DFT results

With r2SCAN, we obtain for In2SnSe5 (P1) (remark: signs depend on the cell's orientation) a nonlinear optical coefficient d14 of -21.2 pm/V, a nonlinear optical coefficient d32 of -15.9 pm/V, a nonlinear optical coefficient d12 of 8.70 pm/V and a nonlinear optical coefficient d33 of -5.69 pm/V. Calculations on ordered AlSb0.75As0.25 (P-43m) with r2SCAN (remark: signs depend on the cell's orientation) yield a nonlinear optical coefficient d14 of -51.4 pm/V. Calculations on dibarium trisilicate (Ba2Si3O8) (P21) with r2SCAN (remark: signs depend on the cell's orientation) yield a nonlinear optical coefficient d22 of 0.14 pm/V, a nonlinear optical coefficient d23 of -0.07 pm/V, a nonlinear optical coefficient d14 of -0.02 pm/V and a nonlinear optical coefficient d16 of -0.01 pm/V. Calculations on Cd2TeS (P-4m2) with r2SCAN (remark: signs depend on the cell's orientation) yield a nonlinear optical coefficient d31 of 30.2 pm/V.